According to r²SCAN, tetragonal perovskite TiSnO₃ (remark: signs depend on the cell's orientation) has a piezoelectric strain coefficient (d15) of -175 pC/N, a piezoelectric strain coefficient (d31) of 1.7 pC/N and a piezoelectric strain coefficient (d33) of -32.2 pC/N.
According to HSE06+SOC, n-type carriers in ZnBeS₂ (zinc beryllium sulfide) (Pmc2₁, orthorhombic) has a highest power factor over relaxation time (300 K) of 14 ×10¹⁰ W/(m K² s), a highest power factor over relaxation time (600 K) of 49 ×10¹⁰ W/(m K² s) and a highest power factor over relaxation time (900 K) of 95 ×10¹⁰ W/(m K² s).
According to r2SCAN and r2SCAN+rVV10, BaAg2SnTeSe3 (P1) has a static permittivity of 14.7.
According to HSE06+SOC, MgAs₄ (magnesium arsenide) (P4₁2₁2, tetragonal) has a undoped Seebeck coefficient with scattering by density of states (900 K) of -346 μV/K.
According to r2SCAN+rVV10, ordered Hg₀.₅Zn₀.₅Te (P-4m2, tetragonal) (absolute temperature 300 K) has a frequency below which heat is carried (50%) of 33 cm-1 and a frequency below which heat is carried (90%) of 78 cm-1.
According to r²SCAN, Zn2AuGaTe4 (I-42m) has a refractive indices for light polarised (across c) of 3.235 and a refractive indices for light polarised (along c) of 3.189.
According to r²SCAN, SrCuP₂O₇ (P2₁/c, monoclinic) (absolute temperature 600 K) has a lattice thermal conductivity of 1.5 W/(m K), an isotopically pure lattice thermal conductivity of 1.5 W/(m K), a lattice thermal conductivity in 100 nm grains of 1.4 W/(m K), a lattice thermal diffusivity of 0.51 mm²/s, an isochoric heat capacity of 2.89 MJ/(m³ K) and a heat capacity weighted anharmonic linewidth percent of frequency of 4.4.
According to r2SCAN+rVV10, ordered AgGaTe₀.₅Se₁.₅ (C2, monoclinic) (absolute temperature 300 K) has a frequency below which heat is carried (50%) of 37 cm-1 and a frequency below which heat is carried (90%) of 97 cm-1.